According to PBEsol, perovskite-type BaZrO₃ incorporating 1 Y on the Zr sublattice and 1 H in the interstices per 8 formula units (lowest arrangement found, stress-free, space group P1, pseudocubic axes a ≤ b ≤ c) (remark: the same calculation in PBEsol on the r2SCAN+rVV10 structure missed its lab check) has an optical dielectric constant along the a axis of 4.83, a high-frequency dielectric constant along b of 4.76 and a clamped-ion dielectric constant in the c direction of 4.86.